1. Ir1 Sb2 Sc6 (101̄0) [P6̄2m], 19.8 Å film: HSE12 work function 3.11 eV